Computed values

intermetallic TaPt₂Pd (100) surface (Pmmn), 13.6 Å thick film | PBEsol | work function: 5.10 eV
beta-Ti₃Au (Pm-3n), In(Ti), sublattice concentration 1/24 | r2SCAN | energy of substitution: 0.67 eV
intermetallic Y₄Ag₂InGa (R-3m), V(Y)⁰ (14-fold site), calculated in a cell of 32 atoms | HSE06 | density of electronic states g(E) within roughly 0.4 eV on either side of the Fermi level: 0.443 states/eV per atom
Zr₃AlC₂ MAX phase, Ru(Al), sublattice concentration 1/6 | r2SCAN-L (remark: doubtful: it includes the strain energy of another functional's geometry) | energy of substitution: 1.00 eV
TaSe₂ (tantalum diselenide) (P-6m2), I(Se) (site 1 of 4), sublattice concentration 1/24 | r2SCAN+SOC (remark: doubtful: it includes the strain energy of another functional's geometry) | energy of substitution: 0.40 eV
intermetallic Pt₂Ni₂Cu₅Al (100) surface (C2), 6.3 Å thick film | HISS | calculated bandgap: 0.00 eV
CoPtGeSi (Pmc2₁), Fe(Co), sublattice concentration 1/8 | r2SCAN | a: 3.430 Å | lattice parameter b: 6.023 Å | lattice parameter c: 5.357 Å | average of the 10 shortest interatomic distances from the doping site: 2.553 Å | per-atom volume change ΔV/V_0: -0.005 %
intermetallic Hf₂Ni₃CuAl₂ (11-20) surface (P3m1), 4.1 Å thick film | LDA | work function: 4.27 eV
Sc2GeTe (R3m) | HSE06 (remark: doubtful: it includes the strain energy of another functional's geometry) | formation energy: -1.11 eV atom⁻¹
Pb₅Sn₂Se₂Te₅ (Cm), Sb(Pb) (site 5 of 5), sublattice concentration 1/15 | HSE06 | calculated max. energy gap near E_F: 0.647 eV | calculated HOMO-LUMO gap: 0.000 eV
La2AsSe (C2/c) | HSE06 | calculated bandgap: 0.00 eV
intermetallic Y₃Pt₂Ni (P2₁/m), Sr(Y) (next to 1 Ni and 6 Pt), sublattice concentration 1/12 | r2SCAN | a: 5.606 Å | lattice parameter b: 4.313 Å | lattice parameter c: 10.91 Å | average of the 7 shortest interatomic distances from the doping site: 3.066 Å | per-atom volume change ΔV/V_0: 1.559 %